First-principles data

α-cristobalite SiO2(101) at a hydroxyl coverage of 4.9 nm⁻² (one OH per silanol Si), reaction O-W(NtBu)2(NMe2)* + N2H4 → O-W(NtBu)2(NHNH2)* + HNMe2 (co-reactant's ligand exchange; following O-H* + W(NtBu)2(NMe2)2 → O-W(NtBu)2(NMe2)* + HNMe2; the grafted W is bonded to one O of the surface), 1.63 nm² cell; r²SCAN+rVV10; highest occupied level of the slab (before the step, relative to vacuum): -5.58 eV; lowest unoccupied level of the slab (before the step, relative to vacuum): -1.39 eV; change in the cell's outward dipole (at the transition state, from the surface before the step): 0.25 e Å